Q: What does DFT (r2SCAN) give for DyCoSi2 [Cmcm, No. 63]?
A: The occupation n_5d per Dy atom is 2.3, the barycentre of the filled part of the Dy 5d band referenced to the Fermi energy is -2.94 eV, the occupation n_3d per Co atom is 8.1, the barycentre of the filled part of the Co 3d band referenced to the Fermi energy is -1.75 eV, the occupation n_3p per Si atom is 2.9 and the barycentre of the filled part of the Si 3p band referenced to the Fermi energy is -3.62 eV.

Task: estimate the DFT (r2SCAN) result for MgZr2Ta [Pmmm, No. 47].
Answer: occupation n_4d per Zr atom 3.3, barycentre of the filled part of the Zr 4d band referenced to the Fermi energy -1.50 eV, occupation n_5d per Ta atom 4.0 and barycentre of the filled part of the Ta 5d band referenced to the Fermi energy -1.51 eV

Task: estimate the DFT (r2SCAN) result for Ag5InF8 [C2/m, No. 12].
Answer: mh* along b 4.2 m₀ and hole effective mass at 4° from the c axis 22 m₀

Q: What does DFT (r2SCAN) give for PrMo6Se8 Chevrel phase?
A: The CIE L* is 71, the CIELAB a* (+ red, − green) is 1, the CIELAB b* is -1 and the C* is 2.

Q: What does DFT (r2SCAN) give for Rb2LiPuF6 [Fm-3m]?
A: The me* (DOS) is 26 m₀, the electron effective density of states (Nc) at 300 K is 3.3e+21 cm⁻³, the gap to the next-higher conduction band in the same spin channel is 0.00 eV, the exchange splitting between the conduction band minima of the two spin channels is 1.25 eV, the valence band DOS mass is 35 m₀ and the Nv at 300 K is 5.2e+21 cm⁻³.

Q: What does r2SCAN+U give for CaNi2O3(O2) [Pmmn, No. 59]?
A: The ΔEf is -1.3 eV per atom.

Task: estimate the r2SCAN+rVV10 result for NiC6N2H4Br2 [Pmc2_1, No. 26].
Answer: pressure derivative of the band gap -109 meV/GPa, computed slope of Eg versus the natural logarithm of volume 1.73 eV, computed V(∂Eg^dir/∂V) 1.00 eV, fractional change in magnetic moment per fractional change in volume 0.01 and incompressibility K 15.8 GPa

Task: estimate the DFT (r2SCAN) result for Sc3SiC [P4/mbm, No. 127].
Answer: rigidity modulus 88.2 GPa, Young's modulus E 210 GPa, Poisson's ratio ν 0.19, ρ_calc 3.37 g/cc, incompressibility K 114 GPa and A^U 0.05